Calculated properties

| compound | symmetry | system | method | remark | result |
|---|---|---|---|---|---|
| Ga5PSb4 | I-4 | Si substituting for Ga (next to 4 Sb), 1 in 20 | DFT (PBEsol) | doubtful | energy of substitution 0.9 eV |
| VGe₂ (vanadium digermanide) | P6₂22 | - | DFT (LDA) | doubtful: it includes the strain energy of another functional's geometry | formation energy from the elements -0.3 eV atom⁻¹ |
| ScAl₂ | Cmmm | neutral Hᵢ, cell size N_atoms = 72 | DFT (PBEsol) | - | D(E) averaged from about 0.4 eV below to about 0.4 eV above EF 0.390 states/eV per atom |
| D019 Ti3Sn | P63/mmc | - | DFT (r2SCAN) | - | D(E) averaged from about 0.4 eV below to about 0.4 eV above EF 1.116 states/eV per atom |
| Ac₂O₃ (actinium sesquioxide) | P-3m1 | neutral V_Ac, cell size N_atoms = 30 | DFT (PBEsol) | - | total spin moment per cell 3 μB; highest spin moment of any atom 0.298 μB |
| Y₄ScSiTe₅ | C2/m | - | DFT (r2SCAN) | - | volumetric mass density 5.334 g/cm³; mean nearest-neighbor separation 2.922 angstrom; lattice parameter a 13.48 angstrom; cell length b 6.078 angstrom; lattice constant c 8.562 angstrom; lattice angle β of the conventional cell 108.8 deg |
| SnGe3S2Te2 | Cm | - | PET-OMat-S (machine-learned potential) | - | volume 26 A^3/atom |
| Ba2Pt6SnGe | C2/m | neutral H interstitial, 30-atom cell, from the pure elements | AM05 | doubtful: it includes the strain energy of another functional's geometry | ΔEf 0.0 eV |
| LaTa2Ru3 | P4/mmm | neutral Ru-on-Ta antisite, 24-atom cell | DFT (PBEsol) | - | D(E) averaged from about 0.4 eV below to about 0.4 eV above EF 0.760 states/eV per atom |
| Ca₄Ga₂N | I4₁/amd | (1 0 1) surface, thickness t = 9.3 Å | PET-OMAD-S (machine-learned potential) | - | surface energy γ 0.6 J/m^2 |
| MgY₂Au | P4/mmm | (1 1 0) surface, thickness t = 5.2 Å | mBEEF | - | WF 3.5 eV |
| ordered Cd₀.₆Zn₀.₄S₀.₄Te₀.₆ | Cm | neutral S_Te (next to 4 Cd), cell size N_atoms = 30 | DFT (LDA) | - | calculated E_gap (HOMO-LUMO) 0.053 eV |
| Cs₂PdHgBr₆ | I4/mmm | neutral V_Pd, cell size N_atoms = 40 | DFT (PBEsol) | - | total spin moment per cell 1.994 μB; highest spin moment of any atom 0.430 μB |
| AgTeI | C2/m | (1 0 0) surface, thickness t = 10.9 Å | hybrid DFT (HSE06) | - | calculated energy band gap 1.0 eV |
| FeCr₂S₄ (iron thiochromite) | C2/m | (0 1 0) surface, thickness t = 4.7 Å | DFT (PBEsol) | - | WF 5.2 eV |
| ScHfPt | Pnma | Ni_Pt, 1 in every 8 substituted | DFT (PBEsol) | - | D(E) averaged from about 0.4 eV below to about 0.4 eV above EF 0.729 states/eV per atom |
| Zr3FeCu | C2/m | (100) surface, 3.9 Å film | hybrid DFT (HSE06) | doubtful: it includes the strain energy of another functional's geometry | surface energy γ 1.8 J/m^2 |
| Ba₂GeP₂ | P2₁/c | Al_Ge, 1 in every 8 substituted | r²SCAN+D3(BJ) | doubtful: it includes the strain energy of another functional's geometry | energy of substitution -0.1 eV |
| CsAgBr2 | P4/nmm | (100) surface, 10.4 Å film | DFT (LDA) | doubtful: it includes the strain energy of another functional's geometry | surface energy γ 0.2 J/m^2 |
| IrAl₃ | P6₃/mmc | Ta_Ir, doped with 12.5% tantalum | DFT (PBEsol) | - | D(E) averaged from about 0.4 eV below to about 0.4 eV above EF 0.218 states/eV per atom |
| Zr7C2N5 | P-1 | neutral N vacancy (site 1 of 3), 28-atom cell, from the pure elements | PET-OMat-S (machine-learned potential) | - | ΔEf 3.2 eV |
| CeC₂ (cerium dicarbide) | - | film, in (110) orientation,, approximately 10 Å thick, with Ca on the outermost Ce sites | vdW-DF2 | - | magnetic moment per atom 0.1 Bohr magnetons per atom |
| GeSi₂C₃ | Cm | Sb_Si (3-fold site), 1 in every 12 substituted | DFT (r2SCAN) | - | energy of substitution 3.6 eV |
| Ta₁₃W₃ | Amm2 | neutral V_W (next to 7 Ta and 1 W), 32-site supercell, μ_W at the W-rich limit | r²SCAN+D3(BJ) | - | ΔEf 3.5 eV |
| LaAuSTe | R-3m | - | r²SCAN+D3(BJ) | - | volume 28 A^3/atom |
| Zr₂N₂O | I4/mmm | (1 0 0) surface, thickness t = 6.0 Å | HLE16 | - | ionisation energy 5.6 eV |
| ZnCd4Se4S | I-4 | - | DFT (r2SCAN) | - | calculated energy band gap 1.2 eV |
| Li2BaSiTe4 | I-42m | - | DFT (r2SCAN) | - | orientationally averaged effective hole mass (harmonic average) 0.537 m₀ |
| Ti₂NbPt₃ | Imma | - | PET-OMat-S (machine-learned potential) | - | compression modulus 197 GPa |
| CaLa₂HfO₆ | P2₁/c | (0 1 0) surface, thickness t = 11.9 Å | HISS+SOC | - | E_vac − E_CBM 1.6 eV |
| Rh8AlGa7 | R3 | - | DFT (LDA) | doubtful: it includes the strain energy of another functional's geometry | mixing energy relative to RhAl and RhGa in the P213 structure -0.168 meV per atom |
| Zr5Te6 | P-3m1 | S substituting for Te (site 3 of 3), 1 in 18 | PET-MAD-S 1.6 (machine-learned potential) | - | energy of substitution -0.9 eV |